Simulation summary

| Crystal | Case | Functional | Remark | ΔE_seg for the lowest-energy segregation site, bulk Ta interstitial reference (negative = attractive) [eV] |
|---|---|---|---|---|
| C segregated at the Σ5 (310)[001] symmetric tilt grain boundary in bcc Ta | Γ = 1/1.04 atoms/nm² | r2SCAN | this method missed its lab check | -0.88 |